DFT results

r2SCAN+rVV10//rev-vdW-DF2 gives the dissociation step *CCCHCHCHCC → *CCHCHCHCC + *C on the (100) facet of Rh (remark: not checked against measurements) a reaction energy (each species adsorbed separately) of -0.55 eV.

HSE06-D3(BJ)//r2SCAN+rVV10 gives the etch step (*Si)2(*SiH)SiBr + Br2(g) → (*Si)2SiBr2 + *SiHBr (Br2 breaking the Si-Si dimer bond) on H-Si(100) surface (2×1, 1 H on each dimer atom) (1.18 nm² cell) (remark: not checked against measurements; the molecule's second half may instead land elsewhere or escape) a reaction energy (from the separated reactants to the product) of -2.54 eV.